Computed values

| crystal | system | method | remark | net Rh growth per cycle (100 °C) [atoms/nm²] |
|---|---|---|---|---|
| [RhCl(PF3)2]2 + H2O2 thermal ALD of Rh on an Rh(111) substrate | doses: 10 Pa for 2 s then 100 Pa for 10 s, with 5 s purges | a mean-field microkinetic model on optB88-vdW//rev-vdW-DF2 (worse than guessing on published processes) | this model missed its lab check; no growth of Rh; that may be false, as this functional puts deposition too far uphill | 0.00 |